Task: estimate the MACE-MPA-0 (machine-learned potential) result for MgAg2SnSe4 (I-42m).
Answer: atomic volume 28 Å3/atom

Q: What does r2SCAN give for WCu5 (C2/m)?
A: The softest optical mode frequency at q = 0 (negative if unstable) is 29.76 cm-1.

Q: What does r2SCAN give for PtAgCu2 (P4mm)?
A: The DOS within ~0.2 eV of EF is 0.315 states/eV per atom, the avg. Fermi velocity vF is 8.661 10⁵ m/s, the Drude ħω_p (rms average over x, y and z) is 6.899 eV, the intraband plasma frequency ωp (E ∥ ab) is 7.045 eV, the Drude plasma energy ħω_p along the c axis is 6.596 eV and the ρ × λ (directional average) is 9.336 10⁻¹⁶ Ω m².

Q: What does PBEsol give for CaAg2As2 (P-3m1) (remark: without LO-TO splitting)?
A: The highest Γ-point phonon frequency is 200 cm-1.

Q: What does rVV10 give for rock-salt CdS (Fm-3m) (-0.5% biaxial strain in the (110) plane)?
A: The strain energy Es is 0.416 meV atom⁻¹ and the mean in-plane stress (negative in compression) is -0.636 GPa.

Q: What does WC give for Rb2CuAuO4 (Amm2)?
A: The CBM effective mass is 1.67 m0.

Task: estimate the PET-OMat-S+D3(BJ) (machine-learned potential) result for HgZn5S3Se3 (P3m1).
Answer: shear modulus (VRH average) 26.63 GPa, E_Hill 70.29 GPa, C11 105.2 GPa, C12 45.41 GPa, C13 40.80 GPa and C33 120.3 GPa

Task: estimate the PET-OMat-S+D3(BJ) (machine-learned potential) result for YAgTe2 (P2/m).
Answer: heat of formation -0.9 eV per atom

Q: What does HSE06 give for Ca4H6BrCl (C2/m) (+1.5% biaxial strain parallel to (010))?
A: The calculated bandgap is 2.5 eV.

Task: estimate the rVV10 result for As2S2Se (R-3m).
Answer: K0 43 GPa

Q: What does MACE-MPA-0 (machine-learned potential) give for BaCd3Se4 (P63/mmc)?
A: The heat of formation is -0.8 eV per atom.

Task: estimate the LDA result for Na2HgSiSe4 (I-42m).
Answer: heat of formation -0.6 eV per atom